First-principles data

We ran LAK on B20 chromium monosilicide (-1.5% biaxial strain in the (111) plane) and found that its calculated bandgap energy is 0.00 eV. In experiments on unstrained CrSi (P213), the band gap is 0 eV (metallic, no gap). When MgZrCo$_2$ (space group No. 225) is calculated with EAM (force field), the mean atomic volume is 16.0 Å^3/atom. We ran DFT-PBEsol on rhombohedral Mg2IrZnO6 (space group R3, #146) (applied [11-20]–[0001] shear of +1.5%) and found that its near-Fermi-level density of states (DOS, window half-width ≈ 0.2 eV) is 0.700 states/eV per atom, its elastic strain energy is 0.364 meV/atom and its shear stress component is 0.687 GPa. We ran MACE-MPA-0 (machine-learned potential) on GdCu$_2$O$_4$ (space group No. 88) and found that its enthalpy of formation is -1.79 eV atom⁻¹. When Fe2BiNbO6 (space group R3) is calculated with rev-vdW-DF2, the maximum site-projected spin moment is 3.566 μ_B. When Ag$_3$PSe$_4$ (space group No. 31) (+3% biaxial strain in the (001) plane) is calculated with optB88-vdW, the calculated E$_g$^dir is 0.511 eV. When Mn6GaGe (space group P4/mmm) (-1% biaxial strain in the (100) plane) is calculated with DFT-PBEsol, the net spin moment is 0.22 μB per atom. When TaRuNiPt (space group No. 47) is calculated with BEEF-vdW, the mean atomic volume is 14.5 Å^3/atom. We ran CAM-B3LYP on 8H-SiC (space group P63mc) and found that its onset energy of strong light absorption (abs. coeff. 10/μm) is 8.642 eV, its optical reflectance for 589 nm light is 14.20 %, its index of refraction at 589 nm is 2.209, its extinction coefficient at 589 nm is 0.000, its index of refraction at 193 nm is 2.522 and its extinction coefficient at 193 nm is 0.000. In experiments on SiC (6H, P63mc), the refractive index is 2.72. We ran DFT-PBEsol on VMnFeMg (space group No. 129) (remark: doubtful) and found that its net spin moment is 0.45 μB per atom. When Ca$_5$PdAg$_4$ (space group No. 123) (+1% uniaxial strain along [100]) is calculated with hybrid DFT (HSE06), the near-Fermi-level density of states (DOS, window half-width ≈ 0.2 eV) is 0.465 states/eV per atom, the elastic strain energy is 0.399 meV/atom and the uniaxial stress (tension positive) is 0.478 GPa. We ran hybrid DFT (HSE06) on Hf3Sb4 (space group I4/mmm) (remark: doubtful: it includes the strain energy of another functional's geometry) and found that its enthalpy of formation is -0.50 eV atom⁻¹. When Fe$_3$CoPdCu (space group No. 156) is calculated with HISS, the net spin moment is 1.83 μB per atom. We ran EAM (force field) on PtAg5 (space group P-62m) and found that its c$_{44}$ is 28.68 GPa, its ν (Hill average) is 0.356, its speed of sound (longitudinal, polycrystalline) is 3.726 km/s, its polycrystalline shear wave velocity is 1.761 km/s and its Debye temperature from elastic constants is 232.5 K. When PbSn$_2$ZnTe$_4$ (space group No. 25) is calculated with DFT (r2SCAN), the optical reflectance for 589 nm light is 53.61 %, the index of refraction at 589 nm is 4.649, the extinction coefficient at 589 nm is 2.859, the index of refraction at 193 nm is 1.185 and the extinction coefficient at 193 nm is 1.889. We ran OFR2 on antimonyl bromide (SbOBr) (space group No. 129) (+4.5% biaxial strain in the (001) plane) and found that its calculated E$_g$^dir is 1.575 eV.